## ordered ZrS1.5Se0.5 (P3m1)
MACE-MPA-0+D3(BJ) (machine-learned potential) results
remark: without LO-TO splitting
ω_max(Γ): 320 cm-1

## VNbSe4 (P2_1/c)
DFT-r2SCAN results
electronic density of states near the Fermi level (within about 0.4 eV): 0.431 states/eV per atom
spin polarization ratio near the Fermi energy: 77.34 %

## vacancy-ordered double perovskite Cs2SnI6, (001) biaxial strain, ε = -1%
PET-MAD-S 1.6+D3(BJ) (machine-learned potential) results
remark: without LO-TO splitting
ω_max(Γ): 163 cm-1

## InGaScAlO6 (Cm)
DFT-PBE results
remark: doubtful
reciprocal of the direction-averaged inverse hole effective mass: 2.362 m_e

## WMoS4, sheet, +1.5% biaxial strain in its plane
HSEsol results
valence band maximum below the vacuum level: 6.29 eV

## CaSe2 (I4/mmm)
PBE+D3(BJ) results
remark: without LO-TO splitting
ω_max(Γ): 249 cm-1

## Hf3SnO8 (P-4m2), 12 GPa
DFT-PBE results
reciprocal of the direction-averaged inverse hole effective mass: 1.473 m_e

## TiSiC2 (P3m1), P3m1 order with 38% unlike pairs
DFT-PBEsol results
reciprocal of the direction-averaged inverse hole effective mass: 0.620 m_e
energy relative to the P63mc ordering: -16.62 meV per atom

## inverse spinel Fe3O4, +2% strain along the [001] axis, no transverse cell relaxation
DFT-PBEsol results
electronic density of states near the Fermi level (within about 0.4 eV): 0.499 states/eV per atom
spin polarization ratio near the Fermi energy: -67.83 %
largest atomic spin magnetic moment: 3.507 μ_B
uniaxial normal stress (compression negative): 4.951 GPa
lab value: unstrained Fe3O4 (Fd-3m): ordered moment 3.82 μB (for Fe, A site, polarized neutron diffraction)

## CuAu-ordered GaAlAs2 (P-4m2)
MACE-MPA-0 (machine-learned potential) results
volume: 23.6 Å³ per atom

## h-BN-type MgO, (11-20) biaxial strain, ε = -2.4%
PET-OMat-S (machine-learned potential) results
strain energy Es: 7.438 meV per atom
⟨σ∥⟩ (tension positive): -4.360 GPa

## MnTlOF3 (P2_1)
PBE+U results
magnetization M: 0.00 μB per atom

## Ba3Zr2HfO9 (P-3m1)
rSCAN results
volume: 14.7 Å³ per atom

## WAl4 (Cm), (010) biaxial strain, ε = -1%
PET-OMat-S (machine-learned potential) results
volume: 15.9 Å³ per atom

## Pd8In3Sn (P-6m2)
DFT-PBE results
ΔEf: -0.49 eV per atom

## NbPtSe4 (P2/m)
DFT (LDA) results
remark: doubtful: it includes the strain energy of another functional's geometry
ΔEf: -0.46 eV per atom